Simulation summary

| Crystal | Symmetry | Case | Theory | Remark | Result |
|---|---|---|---|---|---|
| a-InGaZnO4 with OH coverage of 6.9 nm⁻² | - | surface Zn atom (bonded to 4 O, and to Cl of the adsorbate; 3.4 Å below the adsorbate-free surface's top heavy atom) beside intact adsorbed SiCl4, surface coverage 0.86 nm⁻² | r2SCAN on r2SCAN+rVV10 geometries | one small patch, and a learned potential made the glass; the surface is metastable, as it has a lower form; at best metastable, as a reacted form is lower | ground-state Bader charge of Zn 1.32 e; q_Bader(Zn) with the core hole (hole charge included) 1.91 e |
| wurtzite zinc(II) oxide | #186 | indium dopant on a zinc site (In_Zn), charge +1, atom: Zn with 4 O at 1.95 to 2.02 Å, 3.3 Å from the defect | r2SCAN | - | ground-state Bader charge of Zn 1.27 e; Bader charge difference Δq of Zn (defective minus pristine crystal) 0.00 e |